DFT results

Within harmonic transition-state theory on RPBE//rev-vdW-DF2, dissociation of adsorbed SiH₄ into SiH₃* and H* on Si-terminated TaSi₂(101̄2) bearing 7.9 CH₃O per nm² (1.53 nm² cell) (remark: the surface itself rearranges; the layer rearranges into a lower form than its reference; an adsorbed state may be short-lived; it may split as it lands; the layer has a lower arrangement that the search missed; counts from the reactant's rearranged layer; the top may be too high, as its layer is in a higher form than the reactant's; the search may have missed a lower arrangement of the layer; may include a further rebuilding of the surface; the reactant is unbound in this method, so this means little) is found to have a 200 °C forward rate constant, log10(k/s⁻¹) of -4.1, a 300 °C forward rate constant, log10(k/s⁻¹) of -1.7 and a 400 °C forward rate constant, log10(k/s⁻¹) of 0.1. Within PBEsol with a finer k-mesh on r2SCAN+rVV10 geometries, a shorted capacitor of polar (Pca21) Hf0.5Zr0.5O2 (001) between Ta-ended TaN(111) electrodes (8 cation planes thick, ordered alloy, rock-salt TaN strained to fit the film, abrupt single-domain model, polarization counted from cubic fluorite, with 1/2 H added for each outermost cation at its top interface) (remark: not checked against measurements; an electrode reconstructed) is found to have an energy difference between the two polarisation directions (upward minus downward) of -0.19 J/m2. Within rev-vdW-DF2, an ordered monolayer of the sulfonic acid C18H38O3S (R-SO3H → RSO3* + ½ H2, R = octadecyl) on pristine Pt(111) (3.75 molecules per nm², 1 per cell) (remark: this kind of calculation missed its lab check; such tilts were far too large) is found to have a tail-group tilt (from surface normal) of 47 degrees. An In atom (bonded to 6 O at 2.08 to 2.44 Å) in amorphous oxide with a metal composition of In:Ga:Zn = 3:1:1 (defect-free, quenched sample 8) was studied in LAK on r2SCAN geometries (remark: such values missed their lab check, which had only other elements; a learned potential made the glass), where its C_Q (e²qQ/h) of ¹¹⁵In equals -135 MHz. substitutional C on an O site near the amorphous Al₂O₃/amorphous InGa₃Zn₂O₈ interface (1.8 Å into the amorphous InGa3Zn2O8 from interface 1) was studied in r²SCAN (remark: one site in one model; one charge is only metastable; the glass itself may hold the carrier; includes a wider rearrangement of the stack; an unsure charge correction; the same calculation in HSE06 missed its lab check), where its +4/+2 trap level above the valence band edge of amorphous InGa₃Zn₂O₈ equals 1.88 eV. In substituting for B at the B core of a 90° Shockley partial in cubic BAs (boron monoarsenide) [F4̄3m, #216] (Burgers vector 1/6⟨112⟩, line along ⟨110⟩, glide plane (111), core structure: glide set, with the double-period reconstruction, one defect per 13.5 Å of line) was studied in r²SCAN (remark: this method missed its lab check in Si; the clean dislocation would itself be charged), where its defect–dislocation binding energy for q = 0, positive for attraction equals 1.48 eV. Within r2SCAN+rVV10, wurtzite-structure ZnO with 4.17% cation-site occupancy by tin and 4.17% charge-compensating metal-site vacancies (stress-free, one quasi-random Zn44Sn2O48 cell, uniform polarization reversal through the layered hexagonal structure) is found to have a mean distance moved by the anions relative to the cations of 1.091 Å and a path-averaged effective charge of an anion of -1.98 e. Bi diffusion by exchange with a vacancy in cubic Al (aluminium) [Fm3̄m, #225] (on Al's site, paired with a vacancy of Al) was studied in RPBE on r2SCAN geometries (remark: the same calculation in r2SCAN missed its lab check on differences between solutes), where its activation energy of diffusion with equilibrium vacancies equals 0.74 eV and its Q at fixed vacancy concentration equals 0.19 eV. Pt diffusion along the coincidence interface of Cu(111) with N-terminated TiN(111) (matched at 4:3 surface cells, rotated by 30°, TiN strained by -2.4% and -2.4%) was studied in GGA-PBEsol (remark: the same calculation in r2SCAN missed its lab check; an idealized interface), where its migration barrier of the Pt_Cu–V_Cu complex in the [1̄01] direction equals 1.66 eV and its migration barrier of the Pt_Cu–V_Cu complex in the [12̄1] direction equals 1.66 eV. Within r²SCAN, the N–Ta complex (NSe–TaW) in 2H-tungsten(IV) selenide (2H polytype, at the measured lattice, charge 0, atom: W with 1 N at 2.00 Å and 5 Se at 2.53 to 2.56 Å, 2.0 Å from the defect) is found to have a net Bader charge on W in the ground state of 1.31 e and a Bader charge difference Δq of W (defective minus pristine crystal) of 0.21 e. one S atom on free-standing monolayer h-BN with a single B vacancy was studied in HSE06-D3(BJ) on r2SCAN+rVV10 geometries (remark: r2SCAN+rVV10 missed the one such barrier measured; partly strain, at r2SCAN+rVV10's lattice constant), where its transition-state energy for permeation relative to the free atom equals -4.15 eV and its saddle-point energy for passage through the sheet, relative to the pristine-sheet adatom equals -3.37 eV. Within harmonic transition-state theory on RPBE//rev-vdW-DF2, the reaction Ti(CH3CH(CH3)O)4* → Ti(CH3CH(CH3)O)3(CH3C(CH3)O)* + H* on Si-terminated C54-TiSi2(111) precovered with 7.7 CH3 per nm² (1.82 nm² cell) (remark: the surface itself rearranges; an adsorbed state may be short-lived; a lower path may have been missed; may be too fast, as any rise to the separated fragments isn't counted; the reactant is unbound in this method, so this means little) is found to have a 200 °C forward rate constant, log10(k/s⁻¹) of -12.3, a 300 °C forward rate constant, log10(k/s⁻¹) of -7.8 and a 400 °C forward rate constant, log10(k/s⁻¹) of -4.7.